Sr2InO3Br [P4/nmm] by r2SCAN+rVV10 -> cell volume per atom 18.1 Å3/atom
BaPd2Si2 [C2/c] by r2SCAN -> cell volume per atom 21.6 Å3/atom